DFT results

Calculations on Cd4Mg2PTe7Zn2 in Cm, No. 8 (small pair separation) with PET-OMat-S (machine-learned potential) yield a pairwise interaction energy ΔE_int (positive = repulsive) of 0.576 eV. Calculations on Pd25Ta9Zn2 in Immm, No. 71 (dopant pair: middle) with r2SCAN+SOC (remark: doubtful: it includes the strain energy of another functional's geometry) yield a pairwise interaction energy ΔE_int (positive = repulsive) of 0.053 eV. With HSE, we obtain for Ag8Ca2GeLa2Si7 in Cm, No. 8 (dopant pair: middle) (remark: doubtful: it includes the strain energy of another functional's geometry) a pairwise interaction energy ΔE_int (positive = repulsive) of 0.000 eV. Calculations on AuMg4P4Pd9 in Cmmm, No. 65 (dopant pair: middle) with optPBE-vdW (remark: doubtful: it includes the strain energy of another functional's geometry) yield a pairwise interaction energy ΔE_int (positive = repulsive) of -0.010 eV.